First-principles data

Calculations on the reaction Al(C2H5)(hfac)* → Al(C2H5)* + hfac* on Al/Cu-terminated θ-CuAl2(101) (hfac: hexafluoroacetylacetonate) with rev-vdW-DF2 (remark: the surface itself rearranges) yield a TS Al···O distance (bond cleavage) of 3.08 Å, a magnitude of the imaginary vibrational wavenumber at the saddle point, slab kept rigid of 29 cm⁻¹, a net Bader charge on the adsorbate in the activated complex of -1.55 e and a ZPE correction to the forward barrier of -0.05 eV.